First-principles data

We ran BEEF-vdW on tetragonal As4 Mg2 Pb1 Si1 (I-4) and found that its bulk modulus is 47 GPa.

As measured, unstrained MnNi3 (Cu3Au type, Pm-3m) has a saturation moment per atom of 1.1 μB (0 K, ordered state). When L12 MnNi3 (under uniaxial strain of +2% in the [110] direction, other dimensions fixed) is calculated with rVV10+SOC, the net magnetic moment is 1.2 μB per atom.

When orthorhombic ordered Ta1.5Nb0.5W3Co (Immm) is calculated with PET-OMat-S (machine-learned potential) (remark: without LO-TO splitting), the highest zone-center phonon frequency is 245 cm⁻¹.

When trigonal Al1 Br6 Rb1 Zn1 (P312) is calculated with r2SCAN, the lowest optical phonon at the zone centre (negative if imaginary) is 47.51 cm⁻¹, the mean electronic relative permittivity is 3.010, the long-wavelength refractive index (mean over directions) is 1.735 and the birefringence (extraordinary less ordinary index) is -0.158.

When Zr4Si2CN (P-3m1) is calculated with r2SCAN, the formation energy is -1.1 eV per atom.

When trigonal Cu2 La1 Mg1 Zn2 (P-3m1) (with the lattice vectors of MgLaAu2Zn2) is calculated with r2SCAN, the calculated band gap is 0.0 eV.

When Ni2ZrTiO6 (R3) is calculated with PBEsol+SOC, the largest spin moment on one atom is 1.531 μB and the largest orbital moment on one atom, in size is 0.152 μB.

When orthorhombic C2 N1 Nb1 W2 (Amm2) is calculated with r2SCAN (remark: doubtful), the resistivity at 300 K is 22 μΩ cm.

We ran HSEsol on rhombohedral Hf1 Pt1 Se6 Sn1 (R3) (biaxially strained by +2.4% in the (0001) plane) and found that its calculated smallest direct gap is 1.434 eV.

When cubic ordered Hf0.5Zr0.5Pd2 (F-43m) (with the lattice vectors of HfZrNi4) is calculated with HSE06, the calculated band gap is 0.0 eV.

When orthorhombic ordered Mg0.5Cd0.5As2 (F222) (SL with (m, n) = (1, 1)) is calculated with PET-OMat-S (machine-learned potential), the formation energy is -0.2 eV per atom.

We ran r2SCAN on tetragonal Hf4 Pd1 (I4/mmm) (with the lattice vectors of Ti4Pd) and found that its lowest optical phonon at the zone centre (negative if imaginary) is 91.54 cm⁻¹.

We ran optPBE-vdW on tetragonal Mg1 Pt1 Sc1 (I4mm) and found that its elastic constant C13 is 64.88 GPa, its elastic constant C33 is 86.45 GPa, its elastic constant C44 is 43.04 GPa, its Drude plasma energy (mean over directions) is 3.702 eV, its Drude plasma energy (in the basal plane) is 4.079 eV and its Drude plasma energy (along c) is 2.800 eV.

When NaBaLaWO6 (F-43m) is calculated with HSE06, the calculated band gap is 3.9 eV.

When Sn2PbSi (P-6m2) (-2% uniaxial strain along [0001]) is calculated with HSE06, the energy relative to the unstrained cell is 3.840 meV/atom and the uniaxial stress, positive in tension is -1.894 GPa.

When orthorhombic Mo3 Ta1 Zr1 (Fmm2) is calculated with SCAN+rVV10, the calculated band gap is 0.0 eV.